Within r2SCAN+U, rhombohedral WSb3(PO4)6 in R3 is found to have a hole effective density of states (Nv) at 300 K of 6.1e+20 cm⁻³, a VB1–VB2 splitting in the spin channel of the VBM of 0.70 eV and a splitting between the highest spin-up and highest spin-down valence states of 0.77 eV.
monoclinic CeCdBr6 in C2/m was studied in r2SCAN+rVV10, where its hole effective density of states (Nv) at 300 K equals 2.1e+20 cm⁻³ and its valence-band separation Ev1 − Ev2 equals 0.04 eV.
Within r2SCAN, trigonal BaPuTiO6 in P-31c is found to have a hole effective density of states (Nv) at 300 K of 9.5e+19 cm⁻³, a VB1–VB2 splitting in the spin channel of the VBM of 0.00 eV and a splitting between the highest spin-up and highest spin-down valence states of 1.18 eV.
rhombohedral Sr3Cr(BO3)3 in R-3 was studied in r2SCAN+U, where its hole effective density of states (Nv) at 300 K equals 1.1e+21 cm⁻³, its VB1–VB2 splitting in the spin channel of the VBM equals 0.00 eV and its splitting between the highest spin-up and highest spin-down valence states equals 0.64 eV.